Simulation summary

When the fourth transition state in the aqueous cleavage of the Si-Si bond of SiH2(OH)-Si(SiH3)2GeH3 (a cluster model of SiGe) by HF2⁻ (3 further explicit waters, etchant at 1 mol/L, associative path; at this point: H transfer) is calculated with B3LYP-D4/C-PCM, the Si–Si distance to the leaving group is 4.123 Å and the magnitude of the imaginary vibrational frequency is 1048 1/cm.
We ran ωB97X-D3(BJ) on gaseous Si(SiCl3)⁻ (triplet, anion of: (trichlorosilyl)silicon) and found that its separation between the silicon atoms is 2.283 Å.